Simulation summary

Crystal; Symmetry; System; Theory; Remark; ε(+1/0) − E_VBM at ΔV/V = -1.5% (hydrostatic) [eV]; ε(+1/0) − E_VBM at ΔV/V = +1.5% (hydrostatic) [eV]; Thermodynamic transition level ε(+1/0) relative to the valence band maximum under -2% biaxial strain in the (001) plane [eV]; Thermodynamic transition level ε(+1/0) relative to the valence band maximum under +2% biaxial strain in the (001) plane [eV]; CTL (+1/0) from the valence band edge at -1% strain, [100] uniaxial loading, most favourable orientation [eV]; CTL (+1/0) from the valence band edge at +1% strain, [100] uniaxial loading, most favourable orientation [eV]
wurtzite GaN; P63mc; pair made of scandium incorporated on the gallium sublattice and a vacant nitrogen site, lowest-energy configuration for each charge state; hybrid DFT (HSE06); not checked against measurements; 2.682; 2.704; 2.440; 2.609; 2.654; 2.642
α-quartz SiO2; -; pair made of aluminum incorporated on the silicon sublattice and nitrogen incorporated on the oxygen sublattice, lowest-energy configuration for each charge state; hybrid DFT (HSE06); "the supercell may bias an open shell's anisotropy; depends on the cell's size; its two charges lie on unlike sites or axes; not checked against measurements"; 1.445; 1.279; 1.435; 1.255; 1.443; 1.400